Task: estimate the r2SCAN molecular dynamics result for the recoil ejection of F from the surface of Si(111) with an on-top H monolayer (one per top Si) in which F replaces H at an areal density of 7.8 nm⁻² (one trajectory with 6.778 eV imparted along the outward normal to the topmost atom, F, held to the surface by 1 F-Si bond, 1.15 nm² surface cell at 0 K).
Answer: atomic-sphere magnetic moment of the F at t = 6.83 fs 0.00 Bohr magnetons, atomic-sphere magnetic moment of the F at t = 15.28 fs 0.00 Bohr magnetons, atomic-sphere magnetic moment of the F at t = 24.37 fs 0.37 Bohr magnetons, atomic-sphere magnetic moment of the F at t = 38.71 fs 0.55 Bohr magnetons and atomic-sphere magnetic moment of the F at t = 57.13 fs 0.59 Bohr magnetons